AlWNbTi (space group P4mm); r²SCAN; density of states within about 0.2 eV of the Fermi energy: 0.528 states/eV per atom; mean Fermi speed: 2.745 10⁵ m/s
Nb2GaC MAX phase (space group P63/mmc), (11-20) surface, 4.7 Å film; r²SCAN; density of states within about 0.2 eV of the Fermi energy: 0.421 states/eV per atom